rev-vdW-DF2 predicts that MoOF4(a) → MoOF3(a) + F(a) on the Mo(110) surface with a preadsorbed oxygen density of 10.7 atoms/nm² (A = 1.12 nm²) (remark: this method puts whole depositions too far uphill; the layer rearranges into a higher form than its reference, and a lower one may exist; an adsorbed state may be short-lived; the layer has a lower arrangement that the search missed) has a reaction energy E_rxn, non-interacting separate adsorbates of -0.79 eV.